the aqueous cleavage of the Ti-O bond of Ti(OH)3-OTi(OH)3 (a cluster model of TiO2) by HF, no further explicit waters, etchant at 1 mol/L, an alternative to the lowest path found, a path on which the metal first binds the new group by r²SCAN-D4/SMD//B3LYP-D4 (remark: this method missed its lab check; the metal has fewer neighbors than in many solids, so may react far more easily than its film; the metal may hold too few waters; ωB97M-V's barriers on metals are below measured ones; forms with a further bridge, which can be much lower, were left out) -> Gibbs free energy barrier at 25 °C (largest rise from the reactants or any preceding minimum) 72.1 kJ mol⁻¹
wet-etch step in which aqueous NH2O⁻ breaks the Ge-H bond of SiGe (modeled as the cluster GeH2(SiH3)-H), plus 3 explicit H2O, etchant conc. 1 M, proceeding associatively by DLPNO-CCSD(T)/CBS//B3LYP-D4 plus ωB97M-V/SMD solvation (remark: this method missed its lab check; ωB97M-V's barriers for Ge and SiGe are far above those from measured etch rates) -> Gibbs free energy barrier at 25 °C (largest rise from the reactants or any preceding minimum) 137.0 kJ mol⁻¹, base-10 logarithm of the per-bond Eyring rate in s⁻¹ at 25 °C and an etchant concentration of 1 mol L⁻¹ -11.2
the aqueous cleavage of the Hf-O bond of HfF3-OHf(OH)3 (a cluster model of HfO2) by H3PO4, 3 further explicit waters, etchant at 1 mol/L, an alternative to the lowest path found, a path on which the metal first binds the new group by ωB97M-V/SMD//B3LYP-D4 (remark: this method missed its lab check; the metal has fewer neighbors than in many solids, so may react far more easily than its film; the metal may hold too few waters; ωB97M-V's barriers on metals are below measured ones; forms with a further bridge, which can be much lower, were left out) -> Gibbs free energy barrier at 25 °C (largest rise from the reactants or any preceding minimum) 57.6 kJ mol⁻¹
Si–N bond cleavage in the silicon nitride cluster model Si(OH)F2-NHSiH3 by F⁻ with NH4⁺ in aqueous solution, associative mechanism, 3 additional explicit waters, preformed etchant complex at 1 mol/L by r²SCAN-D4/SMD//B3LYP-D4 (remark: this method missed its lab check; ωB97M-V's Si-N barriers are far below those from measured etch rates) -> Gibbs free energy barrier at 25 °C (largest rise from the reactants or any preceding minimum) 36.9 kJ mol⁻¹, common logarithm of the transition-state theory (TST) rate per bond per second with 1 molar pre-associated etchant at 25 °C 6.3
reaction of the silicon oxynitride model cluster Si(NH2)2(OH)-OSiH3 with aqueous H2F3⁻ to break the Si–O bond, 3 additional explicit H₂O, etchant at 1 mol L⁻¹, alternative pathway (associative) rather than the lowest found by ωB97M-V/C-PCM//B3LYP-D4 (remark: this method missed its lab check) -> Gibbs free energy barrier at 25 °C (largest rise from the reactants or any preceding minimum) 102.0 kJ mol⁻¹
Si–N bond-breaking reaction between H2PO4⁻ and a cluster mimicking silicon nitride (Si(NH2)(OH)2-NH2) under aqueous conditions, 3 additional explicit H₂O, etchant at 1 mol L⁻¹, alternative pathway (associative) rather than the lowest found by ωB97M-V/C-PCM//B3LYP-D4 (remark: this method missed its lab check; ωB97M-V's Si-N barriers are far below those from measured etch rates) -> Gibbs free energy barrier at 25 °C (largest rise from the reactants or any preceding minimum) 41.6 kJ mol⁻¹
aqueous cleavage of the Si-Br bond of Si(SiH3)3-Br (a cluster model of silicon after a halogen's etch) by HO2⁻ (keeping its O-O bond), 3 additional explicit H₂O, etchant at 1 mol L⁻¹, alternative pathway (associative) rather than the lowest found by r²SCAN-D4/SMD//B3LYP-D4 (remark: this method missed its lab check; rough, as a constrained structure stands in for a saddle) -> Gibbs free energy barrier at 25 °C (largest rise from the reactants or any preceding minimum) 24.8 kJ mol⁻¹
the aqueous cleavage of the Ta-O bond of TaO(OH)2-OTaO(OH)2 (a cluster model of Ta2O5) by HF2⁻, 4 further explicit waters, etchant at 1 mol/L, a path on which the metal first binds the new group by ωB97M-V/SMD//B3LYP-D4 (remark: this method missed its lab check; the metal has fewer neighbors than in many solids, so may react far more easily than its film; the metal may hold too few waters; ωB97M-V's barriers on metals are below measured ones; forms with a further bridge, which can be much lower, were left out) -> Gibbs free energy barrier at 25 °C (largest rise from the reactants or any preceding minimum) 60.0 kJ mol⁻¹, base-10 logarithm of the per-bond Eyring rate in s⁻¹ at 25 °C and an etchant concentration of 1 mol L⁻¹ 2.3